Simulation summary

Sb3TeS6 [P2_1/m, No. 11] | r2SCAN+rVV10 | density: 4.29 g/cm³
Na6Mn2V4O15 [P2/c] | r2SCAN+U | density: 3.31 g/cm³
TaMoS4 [Cmm2, No. 35] | r2SCAN+rVV10 (remark: elastically unstable) | density: 5.90 g/cm³
MgIrPdIn [F-43m, No. 216] | r2SCAN meta-GGA (remark: elastically unstable) | density: 11.3 g/cm³
triclinic NdBO3 | r2SCAN meta-GGA | density: 5.52 g/cm³
Ba4MgTa10O30 [Imm2, No. 44] | r2SCAN meta-GGA | density: 7.86 g/cm³
SrAu2O2 [I41/amd] | r2SCAN meta-GGA | density: 9.73 g/cm³
Zn7Al [Fm-3m, No. 225] | r2SCAN meta-GGA (remark: elastically unstable) | density: 6.90 g/cm³
LaInSe2 [Amm2, No. 38] | r2SCAN+rVV10 | density: 6.53 g/cm³
Cu2PdSnSe4 [I-42m, No. 121] | r2SCAN meta-GGA (remark: elastically unstable) | density: 6.02 g/cm³
Mn3CrTe4 [P-3m1, No. 164] | r2SCAN meta-GGA | density: 6.28 g/cm³
Sc3MgN [P2/m] | r2SCAN meta-GGA | density: 3.02 g/cm³
Cu2SiO3 [Imm2, No. 44] | r2SCAN meta-GGA | density: 5.08 g/cm³
Ba3Ru2O7 [Cmmm, No. 65] | r2SCAN+rVV10 | density: 7.02 g/cm³
BaPd2Bi2 [P4/nmm, No. 129] | r2SCAN+rVV10 | density: 9.79 g/cm³
CuAu5Al4 [Immm, No. 71] | r2SCAN meta-GGA | density: 11.5 g/cm³
Sr2Zn4SnSi3 [P-4m2, No. 115] | r2SCAN meta-GGA | density: 5.23 g/cm³
Ba2PtSnO6 [R-3m, No. 166] | r2SCAN meta-GGA | density: 7.79 g/cm³
Al [Im-3m] | r2SCAN meta-GGA (remark: elastically unstable) | density: 2.76 g/cm³; vs experiment: Al (Fm-3m): density 2.7 g/cm³ (cast)
Ba2Rh3PdBi4 [P-4m2, No. 115] | r2SCAN+rVV10 | density: 10.1 g/cm³
CsCuUSe3 [Cmcm] | r2SCAN+rVV10 | density: 6.42 g/cm³
Pd2PtCu2 [Cmmm, No. 65] | r2SCAN meta-GGA | density: 12.7 g/cm³
C15 PuIr2 | r2SCAN meta-GGA | density: 19.3 g/cm³
V3Sb(PO4)4 [Pm, No. 6] | r2SCAN+U | density: 3.64 g/cm³